Computed values

With binary-encounter-Bethe (BEB) theory on G0W0 levels//ωB97X-D3(BJ), we obtain for gaseous AuMe(CO) (name: carbonyl(methyl)gold) (remark: not checked against measurements) a total electron impact ionisation cross-section at 10 eV of 0.0818 Å², a total electron impact ionisation cross-section at 12 eV of 0.582 Å², a total electron impact ionisation cross-section at 15 eV of 2.15 Å², a total electron impact ionisation cross-section at 20 eV of 4.81 Å², a total electron impact ionisation cross-section at 30 eV of 8.75 Å² and a total electron impact ionisation cross-section at 50 eV of 12.0 Å².
With binary-encounter-Bethe (BEB) theory on G0W0 levels//ωB97X-D3(BJ), we obtain for gaseous WH2F3 (name: trifluorodihydridotungsten) (remark: not checked against measurements) a total electron impact ionisation cross-section at 10 eV of 0.0648 Å², a total electron impact ionisation cross-section at 12 eV of 0.176 Å², a total electron impact ionisation cross-section at 15 eV of 0.591 Å², a total electron impact ionisation cross-section at 20 eV of 2.22 Å², a total electron impact ionisation cross-section at 30 eV of 5.01 Å² and a total electron impact ionisation cross-section at 50 eV of 7.64 Å².
Calculations on gaseous SnCl(NH2)3 (name: triamidochlorotin) with binary-encounter-Bethe (BEB) theory on Hartree-Fock orbitals with an ωB97M-V threshold (remark: not checked against measurements) yield a total electron impact ionisation cross-section at 10 eV of 0.00446 Å², a total electron impact ionisation cross-section at 12 eV of 0.726 Å² and a total electron impact ionisation cross-section at 15 eV of 2.30 Å².
With binary-encounter-Bethe (BEB) theory on G0W0 levels//ωB97X-D3(BJ), we obtain for gaseous Mo(NtBu)2Cl2 (name: bis(tert-butylimido)dichloromolybdenum) (remark: not checked against measurements) a total electron impact ionisation cross-section at 10 eV of 0.132 Å², a total electron impact ionisation cross-section at 12 eV of 1.17 Å², a total electron impact ionisation cross-section at 15 eV of 5.33 Å², a total electron impact ionisation cross-section at 20 eV of 14.3 Å², a total electron impact ionisation cross-section at 30 eV of 27.0 Å² and a total electron impact ionisation cross-section at 50 eV of 37.0 Å².
With binary-encounter-Bethe (BEB) theory on G0W0 levels//ωB97X-D3(BJ), we obtain for gaseous Sc(OH)(OiPr)2 (name: hydroxodiisopropoxoscandium) (remark: not checked against measurements) a total electron impact ionisation cross-section at 10 eV of 0.0303 Å², a total electron impact ionisation cross-section at 12 eV of 0.893 Å², a total electron impact ionisation cross-section at 15 eV of 3.51 Å², a total electron impact ionisation cross-section at 20 eV of 9.48 Å², a total electron impact ionisation cross-section at 30 eV of 18.0 Å² and a total electron impact ionisation cross-section at 50 eV of 25.4 Å².